Sr<sub>2</sub>ZrTiO<sub>6</sub> (space group P4mm) by LDA+U (remark: doubtful: it includes the strain energy of another functional's geometry) => E − E(P4/mmm) 5.63 meV per atom
Ba2ZrTiO6 (space group P4/mmm), started as Pmm2 by r²SCAN => E − E(P4/mmm) 0.00 meV per atom